{"formula": "rhombohedral Bi2Te3", "case": "cadmium substituting for bismuth", "xc": "DD-RSH-CAM", "distance from the Cd atom to its nearest neighbour, Te (charge -1) [Å]": 2.94, "displacement of the Cd atom from the lattice site (charge -1) [Å]": 0.20}